Computed values

Hf2Ge(110) surface [I4/mcm] | r2SCAN | surface energy: 2.5 J/m2
Ca4Al2Si2O11(31-1) surface [C2] | r2SCAN+rVV10 | surface energy: 1.5 J/m2
Hg2CdTe2Se [Imm2], (010) surface | r2SCAN | surface energy: 0.1 J/m2
Ba5YO6 [C2/m], (001) surface | r2SCAN+rVV10 | surface energy: 0.6 J/m2
Li3VO4 [Pmn21], (110) surface | r2SCAN | surface energy: 0.5 J/m2
Ti2GaSi3 [Amm2], (115) surface | r2SCAN | surface energy: 1.8 J/m2
Ag6Zn7 [R-3m], (11-26) surface | r2SCAN | surface energy: 1.1 J/m2
double perovskite Ba2CaIrO6(210) surface | r2SCAN | surface energy: 1.2 J/m2
CaGa2SnAs4(101) surface [I-42m] | r2SCAN+rVV10 | surface energy: 0.7 J/m2
BaAl2Se4 [Cccm], (011) surface | r2SCAN+rVV10 | surface energy: 0.3 J/m2
Cu2MgSiSeS3(111) surface [Cm] | r2SCAN | surface energy: 0.6 J/m2
cubic strontium titanium oxide(110) surface | r2SCAN | surface energy: 1.2 J/m2
CuMg3O4 [Pm-3m], (100) surface | r2SCAN | surface energy: 1.0 J/m2
ordered CdTe0.5Se0.5(112) surface [P-4m2] | r2SCAN+rVV10 | surface energy: 0.4 J/m2
silver sulphite(110) surface [P21/c] | r2SCAN+rVV10 (remark: perhaps lowered by a distortion) | surface energy: 0.5 J/m2
CaHgSn(0001) surface [P63mc] | r2SCAN | surface energy: 0.7 J/m2
ordered Mg0.25Cd0.75S(210) surface [Pmn21] | r2SCAN+rVV10 | surface energy: 0.6 J/m2
BaCuInF7(11-2) surface [C2/c] | r2SCAN | surface energy: 0.6 J/m2
calcium ferrate(VI) [I41/a], (123) surface plane | r2SCAN | surface energy: 0.7 J/m2
hexagonal ZnIn2S4 [P-3m1], (0001) surface | r2SCAN+rVV10 | surface energy: 0.1 J/m2
distrontium cerium oxide(111) surface [Pbam] | r2SCAN+rVV10 | surface energy: 1.1 J/m2
lutetium disilicide(010) surface [Cmcm] | r2SCAN | surface energy: 1.3 J/m2
BiCrO3 [Pnma], (010) surface | r2SCAN+U (remark: may be polar) | surface energy: 1.3 J/m2
HfZrFe4 [F-43m], (211) surface | r2SCAN | surface energy: 2.5 J/m2
LaBi5O9(110) surface [Cm] | r2SCAN+rVV10 | surface energy: 0.4 J/m2
Sc3IrZn2 [P-3m1], (01-12) surface | r2SCAN | surface energy: 1.5 J/m2
TiTa6W5(106) surface [Amm2] | r2SCAN | surface energy: 2.9 J/m2
Nb2Te2Se [C2/m], (100) surface | LDA | surface energy: 0.3 J/m2
TlBiP2Se6(11-1) surface [P21/c] | r2SCAN+rVV10 | surface energy: 0.3 J/m2
YThAs2(100) surface [I41/amd] | r2SCAN+rVV10 | surface energy: 1.0 J/m2
HfZnAl2(100) surface [P4/mmm] | r2SCAN | surface energy: 1.8 J/m2
Rb2PaF7 [C2/c], (11-2) surface | r2SCAN | surface energy: 0.2 J/m2